At the r²SCAN+rVV10 with HSE06 band edges level, ZnO(10-10) with a ZnSiO3(110) overlayer shows a valence-band offset (ZnSiO3 minus ZnO) of -1.64 eV and a conduction-band offset (ZnSiO3 minus ZnO) of 1.39 eV.
At the HSE06 with r²SCAN's spin-orbit shift level, a bilayer with PtTeSe on top of MoSSe shows a computed band gap of MoSSe of 1.94 eV and a computed band gap of PtTeSe of 1.13 eV.
At the DFT (r2SCAN) level, Al5TiO9 (P-1) shows an average volume per atom of 8.8 Å³/atom.
According to r²SCAN+rVV10, P-3m1 Nd2O3(0001) on Fm-3m NaCl(100) has an ideal work of separation (W_sep) of 0.354 J m-2, a shortest nearest-neighbor distance across the interface of 2.53 Å and an interface dipole of 0.255 eV.
According to r²SCAN+rVV10, Fe(110) deposited on BiOCl(001), lattice match 2 (remark: this method failed a lab check: work of separation) has an ideal work of separation (W_sep) of 0.666 J m-2.
At the DFT (r2SCAN) level, a (1 1 3) slab of HfNi4Be2Si2 (P4/mmm) (non-spin-polarized) shows a WF of 4.68 eV.
At the r²SCAN+rVV10 with HSE06 band edges level, CuRhO2(01-12) contacted by Ti(10-10) (remark: this method failed a lab check: a barrier's change between two metals on one substrate) shows an n-type SBH of 0.844 eV and a p-type SBH of 1.45 eV.
At the r²SCAN+rVV10 with HSE06 band edges level, Ag2GeS3(100) with a SnO2(110) overlayer shows a valence-band offset (SnO2 minus Ag2GeS3) of -2.49 eV and a conduction-band offset (SnO2 minus Ag2GeS3) of -1.26 eV.
According to r²SCAN+rVV10 with HSE06 band edges, P-3m1 Sc2C(10-10) on Fm-3m CaO(100), fit 2 (remark: this method failed a lab check: a barrier's change between two metals on one substrate) has an n-type SBH of 0.934 eV and a p-type SBH of 4.38 eV.
According to hybrid DFT (HSE06), Tl2Ge2O7 (P2_1/c) has a computed electronic band gap of 2.01 eV.
According to HSE06 with spin-orbit coupling where it matters, at 300 K, BiMgZnInO6 (Pna21) has an electron density-of-states effective mass (HSE06) of 0.27 m_0.
At the r²SCAN+rVV10 with HSE06 band edges level, Pb2ZrTiO6(110) [perovskite (100)] with a Li2Se(110) overlayer shows a valence-band offset (Li2Se minus Pb2ZrTiO6) of 1.36 eV.
According to r²SCAN+rVV10 with HSE06 band edges, Mg3NF3(100) with a NaCl(100) overlayer has a valence-band offset (NaCl minus Mg3NF3) of -1.68 eV and a conduction-band offset (NaCl minus Mg3NF3) of -0.479 eV.
At the r²SCAN+rVV10 level, TiN(100) deposited on SrAg5(10-10) shows an ideal work of separation (W_sep) of 1.15 J m-2, a shortest nearest-neighbor distance across the interface of 2.44 Å and a Φ(TiN) − Φ(SrAg5) of -1.33 eV.
According to r²SCAN+rVV10, NdMg2(111) deposited on BAs(111)A, lattice match 3 (remark: this method failed a lab check: work of separation) has an ideal work of separation (W_sep) of 2.90 J m-2.
According to r²SCAN+rVV10, Au(100) deposited on BaSnO3(100) (remark: this method failed a lab check: work of separation) has an ideal work of separation (W_sep) of 1.17 J m-2.
At the DFT (r2SCAN) level, DyNiAl2 (Cmcm) shows an energy liberated by reaction with solid Al of 0.44 eV per Al atom and a relative mass increase Δm/m0 for the first Al uptake step of 4.9 %.
At the r²SCAN+rVV10 with HSE06 band edges level, Ag5SbS4(110) with a PbF2(111) overlayer shows a valence-band offset (PbF2 minus Ag5SbS4) of -1.87 eV and a conduction-band offset (PbF2 minus Ag5SbS4) of 2.08 eV.
At the r²SCAN+rVV10 level, TiSe2(0001) deposited on Pm(0001), lattice match 2 shows an ideal work of separation (W_sep) of 2.83 J m-2, a shortest nearest-neighbor distance across the interface of 2.99 Å and a Φ(TiSe2) − Φ(Pm) of 2.27 eV.
According to r²SCAN+rVV10, ZrB2(10-11) deposited on Li3Sb(111) has a shortest nearest-neighbor distance across the interface of 2.14 Å and an interface dipole of 1.25 eV.
According to r²SCAN+rVV10 with HSE06 band edges, AlN(10-10) contacted by Rh(111), lattice match 2 (remark: this method failed a lab check: a barrier's change between two metals on one substrate) has an n-type SBH of 3.35 eV and a p-type SBH of 2.30 eV.
According to r²SCAN+rVV10, Pm-3m HoTl(110) on Fm-3m SrO(100), fit 2 has a shortest nearest-neighbor distance across the interface of 2.23 Å and an interface dipole of 3.85 eV.
According to r²SCAN+rVV10, Cu(100) deposited on CaO(100) has a shortest nearest-neighbor distance across the interface of 2.16 Å and an interface dipole of 2.18 eV.
According to r²SCAN+rVV10 with HSE06 band edges, LaGaO3(001) with a KMgF3(110) overlayer, lattice match 2 has a valence-band offset (KMgF3 minus LaGaO3) of -3.24 eV and a conduction-band offset (KMgF3 minus LaGaO3) of 1.06 eV.